DFT results

| Compound | Method | Remark | E_f [HF(g)/SiH4(g)/H2(g) reference] [eV] |
|---|---|---|---|
| SiHF adsorbate on Mo5Si3(110), Si-terminated | RPBE//rev-vdW-DF2 | the same calculation in rev-vdW-DF2 missed its lab check | -1.46 |